PET-OMat-S (machine-learned potential) gives ZnIn4As4S in R3m an elastic constant C44 of 22.15 GPa, a Poisson's ratio (Hill average) of 0.284, a longitudinal speed of sound in a polycrystal of 4.024 km/s, a transverse speed of sound in a polycrystal of 2.209 km/s and an elastic Debye temperature of 241.5 K.